DFT results

compound, system, functional, Al–N(leaving group) Wiberg bond index, intrinsic atomic orbital (IAO) charge on the Al center [e], intrinsic atomic orbital (IAO) charge of the departing nitrogen [e]
"2nd TS of Al-N scission in AlN wet etching (etchant HCl, water solvent, cluster model Al(OH)2(H2O)-NH2)", "3 further explicit waters, etchant at 1 mol/L, its parts already together, a path on which the metal first binds the new group; at this point: Al-N breaks", ωB97M-V/SMD//B3LYP-D4, 0.10, 1.38, -0.84